Calculated properties

| formula | case | functional | remark | smallest-magnitude principal value of the ¹³⁹La hyperfine tensor [MHz] | middle eigenvalue of the ¹³⁹La hyperfine interaction tensor (ordered by absolute value) [MHz] | lanthanum-139 principal hyperfine constant A_zz (largest in magnitude) [MHz] |
|---|---|---|---|---|---|---|
| A-type lanthanum oxide | Sc dopant on a La site (Sc_La), charge +1, spin 1/2, about Cs symmetry, nucleus: La with 7 O at 2.34 to 2.80 Å, 2.8 Å from the atom with the most spin, mean of 2 alike | DFT-HSE06 | the isotropic part lacks core polarization | -10.7 | -12.0 | -14.0 |